Crystal & Space group & Functional & Bulk modulus [GPa] \\
\hline
Be8BC3 & Pm-3m & DFT (r2SCAN) & 189 \\